compound, symmetry, system, method, result, experiment
hexagonal LaAuSn, P6_3mc, -, PBEsol, net moment 0.00 μB/atom, -
hexagonal Li3CuTiS4, P6_3mc, -, r2SCAN+D4, net moment 0.00 μB/atom, -
NaV4O5, Cm, -, r2SCAN+U, calculated band gap 0.00 eV, -
orthorhombic Li2MnN2, Ibam, -, HSE06, calculated band gap 1.94 eV, -
hexagonal ScZnAl, P-62m, -, r²SCAN, density 4.26 g/cm³; cohesive energy 3.46 eV/atom; states at Fermi level 0.22 per eV per atom, -
triclinic BeHF, P-1, -, r2SCAN+rVV10, energy above competing phases 38 meV/atom, -
monoclinic Ni3Bi2S2, C2/c, -, r²SCAN, energy of formation -0.27 eV/atom, -
tetragonal Pt2MnAl, I4/mmm, -, r²SCAN, energy of formation -0.91 eV/atom, -
double perovskite Sr2AlTaO6, Fm-3m, no spin, PBE, energy of formation -3.06 eV/atom, -
monoclinic CrVF5, C2/c, -, r2SCAN+rVV10, largest atomic moment 3.02 μB; magnetisation 0.00 T; lead of parallel spins over the best other order -1 meV per magnetic atom, saturation moment per atom 0.123 μB
monoclinic ZnAl2S4, Pc, -, r2SCANh, calculated least direct gap 4.53 eV; density 2.79 g/cm³; energy above competing phases 7 meV/atom, "ZnAl2S4 (wurtzite, P63mc): density 2.727 g/cm³ (prepared at 1100 C, X-ray diffraction)"
monoclinic LiLaAs2, P2_1/m, -, r²SCAN, density 5.53 g/cm³; energy above competing phases -10 meV/atom; cohesive energy 4.03 eV/atom; states at Fermi level 0.08 per eV per atom, -
cubic RbMgF3, -, -, r²SCAN, volume 13.3 Å³/atom, -
monoclinic Cs2NaP7, Cc, -, r2SCAN+rVV10, energy of formation -0.45 eV/atom, -
Li2ZrBr6, Fddd, -, r²SCAN, net moment 0.00 μB/atom, -
K2S, Fm-3m, -, "HSE06's gap, shifted by Allen-Heine-Cardona theory (PBEsol) and a learned potential's expansion (of a structure that only it relaxed)", calculated band gap at 300 K 2.89 eV, -
tetragonal Ti4NiBi2, I4/mcm, -, r2SCAN+rVV10, volume 19.1 Å³/atom, -
monoclinic Pb2(BF4)IF2, Cm, -, optB86b-vdW, density 6.09 g/cm³; energy above competing phases 4 meV/atom, -
cubic LiYMg2, Fm-3m, -, r²SCAN, bulk modulus 33 GPa, -
monoclinic CsCu3Se2, C2/c, -, HSE06, energy of formation -0.58 eV/atom, -
rhombohedral RbGa25Ge23Te24, R3, -, r2SCAN+rVV10, shear modulus 9 GPa; Young's modulus 24 GPa, -
rhombohedral NaNb(BO3)2, R-3, -, r²SCAN, net moment 0.00 μB/atom, -
tetragonal Fe6CoRh, I4/mmm, -, r²SCAN, energy of formation -0.13 eV/atom, -
monoclinic LiBe5H11, P2_1/c, -, r²SCAN, volume 8.0 Å³/atom, -